- w-aluminium nitride, Ti substituting for Al (Ti(Al)), charge -1, spin 1, about C3v symmetry, nucleus: N with 4 Al at 1.89 Å, 4.26 Å from the atom with the most spin, mean of 6 alike: hybrid DFT (HSE06) nitrogen-14 hyperfine interaction tensor eigenvalue closest to zero 0.31 MHz, intermediate-magnitude principal value of the ¹⁴N hyperfine tensor 0.36 MHz, largest-magnitude principal value of the ¹⁴N hyperfine tensor 0.56 MHz, core polarisation term of the ¹⁴N isotropic HFCC -0.01 MHz